Simulation summary

According to DFT-r2SCAN, tetragonal IrZr2 (I4/mcm) has a Drude plasma energy ħΩ_p of 3.32 eV, a root-mean-square Fermi velocity of 2.99 ×10⁵ m/s, an electrical resistivity times electron MFP of 15.0 ×10⁻¹⁶ Ω m², a minimum plasma frequency of 3.25 eV, a Drude plasma energy (maximum over directions) of 3.45 eV and a ρλ along the most favorable axis of 13.6 ×10⁻¹⁶ Ω m².

According to r2SCAN+U+rVV10 shifted to the HSE06 gap, Hg3MnBr8 (R-3m) has a computed onset energy in excess of the band gap E_g of 0.63 eV, a photon energy hν at the 10 per micron onset of direct absorption of 3.74 eV, an α_direct at λ = 589 nm of 0.00 per μm and a limiting efficiency of a 0.5-micrometre-thick solar cell based on the direct absorption spectrum of 2.8 %.

At the DFT-r2SCAN level, tetragonal Au2RhY (I4/mmm) shows a bulk elastic modulus of 141 GPa.

According to DFT-r2SCAN, monoclinic PtIrB (P2_1/m) has a reflectance (λ = 450 nm) of 49 %, a reflectance (λ = 550 nm) of 59 %, a reflectance (λ = 633 nm) of 66 % and a reflectance (λ = 650 nm) of 66 %.

At the DFT-r2SCAN level, orthorhombic IrBa4 (Fdd2) shows a DOS at E_F with SOC of 0.59 per eV per atom.

At the DFT-r2SCAN level, Ag3Ga (Pmmn) shows a cell volume per atom of 16.9 Å³/atom.

According to DFT-r2SCAN, orthorhombic Th5AsS4 (Immm) has a density of states at the Fermi energy of 0.62 per eV per atom.

According to DFT-r2SCAN, HfReSi (P-62m) has a mean imaginary dielectric constant ε₂ due to interband transitions at wavelengths of 800 to 2500 nm of 13.

At the DFT-r2SCAN level, orthorhombic Ni5Fe3 (Cmmm) shows a real part of the dielectric function at 633 nm of -6.9 and an ε″(633 nm) of 28.

According to r2SCAN+U, RbCrUO6 (P21/c) (remark: One compound that might be among its lowest competing phases, Rb2Cr2U2O17 (space group P2_1/c, with 92 atoms in its primitive cell), went uncalculated, so the energy above the hull may be too low) has a convex hull distance ΔE_hull of 0.0 meV atom⁻¹.

At the DFT-r2SCAN level, Ba2Au7Sn (P-4m2) shows a Ba 5p orbital occupancy per atom of 6.0, a centroid of the occupied Ba 5p PDOS (E_F = 0) of -13.65 eV, an Au 5d orbital occupancy per atom of 9.8, a centroid of the occupied Au 5d PDOS (E_F = 0) of -4.24 eV, a Sn 5s orbital occupancy per atom of 1.7 and a centroid of the occupied Sn 5s PDOS (E_F = 0) of -7.15 eV.

At the r2SCAN+U level, NaMgCrF6 (P-31c) shows a Na-site V_zz of -0.113 ×10²¹ V/m², an EFG asymmetry parameter η at the Na site of 0.00, an absolute value of eQV_zz/h at the sodium nucleus of 0.283 MHz, a highest ν_NQR(Na) of 0.141 MHz, a Mg-site V_zz of 0.71 ×10²¹ V/m² and an EFG asymmetry parameter η at the Mg site of 0.00.

At the r2SCAN+rVV10 level, monoclinic CePbI6 (C2/c) shows a convex hull distance ΔE_hull of 37 meV atom⁻¹, a cohesive energy per atom of 3.09 eV/atom, a calculated density of 5.18 g/cc and a formation energy with SOC of -1.039 eV/atom.

According to DFT-r2SCAN, tetragonal Pt5Rh3 (P4/mmm) has a formation energy of -0.03 eV/atom.

According to r2SCAN+U, monoclinic Mn6OF11 (Cm) has a spin splitting between the valence band edges of 0.73 eV and an energy separation between the spin-up and spin-down conduction band minima of 2.56 eV.

At the r2SCAN+rVV10 level, Y4Se3 (R-3m) shows an elastic stiffness C11 of 117 GPa, an elastic stiffness C12 of 45.9 GPa, an elastic stiffness C13 of 54.1 GPa, an elastic stiffness C33 of 114 GPa, an elastic stiffness C44 of 41.0 GPa and an elastic stiffness C14 of -6.1 GPa.